At the r²SCAN level, interstitial B at the coincidence interface of Si-terminated CoSi2(111) with β-Si3N4(0001) (energetically preferred site, 0.49 nm² of interface per solute atom, 4:1 surface cells matched at 0°, mismatch strain of -1.2% and -1.2% taken up by Si3N4) (remark: an idealized interface, with no sites tried inside the Si3N4) shows a shortest B-N distance from the solute of 1.40 Å, a shortest B-Co distance from the solute of 1.82 Å and a Voronoi polyhedral volume of the B solute atom of 10.7 Å^3.

According to r²SCAN, B replacing Si at the coincidence-lattice interface between Si-terminated CoSi2(111) and N-terminated TaN(0001) in the WC structure (energetically preferred site, 0.86 nm² of interface per solute atom, 7:12 surface cells matched at 10.9°, mismatch strain of -2.2% and -2.2% taken up by TaN) (remark: an idealized interface, with no sites tried inside the TaN; a lower structure may exist; the clean interface may be only metastable) has a shortest B-N distance from the solute of 1.43 Å, a Bader partial charge of the B impurity atom of 0.63 e and a Voronoi polyhedral volume of the B solute atom of 9.6 Å^3.